Simulation summary

Zr₃VP₄ (space group P3m1) | r2SCAN | density of states within about 0.2 eV of the Fermi energy 0.552 states/eV per atom | Hill-averaged shear modulus GH 89.20 GPa | E_VRH 222.2 GPa | C11 229.2 GPa | C12 95.15 GPa | C13 98.85 GPa
TiRh2Al3 (space group P4/mmm), +0.75% biaxial strain in the (001) plane | r²SCAN+rVV10 | density of states within about 0.2 eV of the Fermi energy 0.370 states/eV per atom | E_strain 1.170 meV per atom | direction-averaged in-plane stress σip (positive for tension) 1.821 GPa